DFT results

An ordered monolayer of the carboxylic acid C12H25NO2 (R-COOH → RCOO* + H*, R = 11-aminoundecyl, H* on a surface anion) on bare rutile SnO2(110) (3.11 molecules per nm², 2 per cell) was studied in rev-vdW-DF2 (remark: this kind of calculation missed its lab check; sensitive to the slab's thickness; such tilts were far too large), where its mean tilt angle θ of the tails relative to the surface normal equals 55 degrees.
Within rev-vdW-DF2, an ordered monolayer of the amine C6H7N (R-NH2 → RNH2*, R = phenyl) on bare wurtzite ZnO(10-10) (2.39 × 10¹⁴ molecules/cm², 2 per cell) (remark: this kind of calculation missed its lab check; such tilts were far too large) is found to have a mean tilt angle θ of the tails relative to the surface normal of 63.5 degrees.
An ordered monolayer of the thiol C18H38S (R-SH → RS* + ½ H2, R = octadecyl) on adsorbate-free Co(0001) surface (5.44 × 10¹⁴ molecules/cm², 2 per cell) was studied in rev-vdW-DF2 (remark: this kind of calculation missed its lab check; such tilts were far too large), where its mean tilt angle θ of the tails relative to the surface normal equals 21 degrees.
An ordered monolayer of the amine C8H19N (R-NH2 → RNH2*, R = octyl) on adsorbate-free Ta(110) surface (5.21 × 10¹⁴ molecules/cm², 2 per cell) was studied in rev-vdW-DF2 (remark: this kind of calculation missed its lab check; such tilts were far too large), where its mean tilt angle θ of the tails relative to the surface normal equals 23.5 degrees.